| Crystal | Space group | Method | Remark | Formation energy from the elements [eV per atom] |
|---|---|---|---|---|
| FeCo3Ni2 | #65 | SevenNet-0 (machine-learned potential) | - | 0.0 |
| BaMg2AgSi | I4mm | PBEsol | - | -0.3 |
| Hf5PbSe8 | C2/m | r2SCAN | doubtful: it includes the strain energy of another functional's geometry | -1.2 |
| ZnInSbTe | #160 | PBEsol | - | -0.2 |
| HfZr4N5 | #139 | AM05 | doubtful: it includes the strain energy of another functional's geometry | -1.8 |
| SrCaSn4 | #10 | BEEF-vdW | - | -0.4 |
| Au2In2Te3S | #5 | PBEsol | - | -0.2 |
| Nb4Mo2Si3Ge | Cm | r2SCAN | - | -0.5 |